DFT results

BaAg2BiSb (P4/nmm)
functional: r²SCAN+rVV10
resistivity times mean free path along worst axis: 163 ×10⁻¹⁶ Ω m²

MgNi2O6Sb (R3, no. 146)
functional: r²SCAN+U
resistivity times mean free path along worst axis: 51.6 ×10⁻¹⁶ Ω m²
spin polarisation of current: 100 %